Calculated properties

When the reaction O-GeH3* + NH3 → O-GeH2(NH2)* + H2 (co-reactant's ligand exchange; following O-H* + Ge2H6 → O-GeH3* + GeH4; the grafted Ge is bonded to one O of the surface; GeH3 = germyl) on low-cristobalite SiO2(101) carrying 4.9 single (Q³) SiOH groups per 100 Å² (lateral cell size 1.63 nm²) is calculated with transition-state theory on HSE06-D3(BJ)//r2SCAN+rVV10 with a CCSD(T) cluster correction (remark: r2SCAN+rVV10 missed its lab check on barriers), the log_10 r for barrier crossing from the gas phase (r in s⁻¹ per unoccupied site, p = 1 Torr, T = 100 °C) is -17.6, the log_10 r for barrier crossing from the gas phase (r in s⁻¹ per unoccupied site, p = 1 Torr, T = 200 °C) is -13.8, the log_10 r for barrier crossing from the gas phase (r in s⁻¹ per unoccupied site, p = 1 Torr, T = 300 °C) is -11.3, the log_10 r for barrier crossing from the gas phase (r in s⁻¹ per unoccupied site, p = 1 Torr, T = 400 °C) is -9.6, the log10 k for the surface reaction of the adsorbed reactant (k in s⁻¹, 100 °C) is -15.4 and the log10 k for the surface reaction of the adsorbed reactant (k in s⁻¹, 200 °C) is -10.0.

We ran DFT-HSE06 on iron-doped wurtzite AlN (8.33% of cation sites) (zero pressure, one Al44Fe4N48 SQS) (remark: not checked against measurements) and found that its lattice parameter a is 3.117 angstrom and its cell length c is 4.985 angstrom.

When one Si atom on free-standing graphene with a six-atom hole (one ring) whose 6 rim atoms are replaced by O (where it lands) is calculated with r2SCAN+rVV10, the highest harmonic vibrational frequency of the guest (sheet fixed) is 444 cm-1, the harmonic frequency of the adsorbate's 2nd highest mode (frozen substrate) is 400 cm-1 and the 3rd highest harmonic normal-mode frequency of the guest with all host atoms frozen is 177 cm-1.

When one NO molecule in TiSi2O6 with an amorphous structure (at one cell's bottleneck, in a ring of 2 Ti, 4 Si and 6 O atoms, centred 1.88 Å from the nearest atom of the undisturbed glass, closest contact N to O 2.46 Å) is calculated with transition-state theory on r2SCAN+rVV10 (remark: not checked against measurements; a learned potential made the glass; the search can miss sites where the gas takes an electron or reacts; may hold only below about 10^5 Pa; uncertain by an order of magnitude or more; a real film may be far more permeable), the log₁₀ gas permeability in mol·m/(m²·s·Pa), that cell, dilute limit, 25 °C is -28.2.